Simulation summary

DFT (PBEsol) gives tetragonal BaNbO<sub>6</sub>PbTa (I4/mmm) a V/N of 13.4 Å³/atom. r²SCAN+rVV10 predicts that Al2Si2TeSe (P2/m) has a V/N of 25.4 Å³/atom.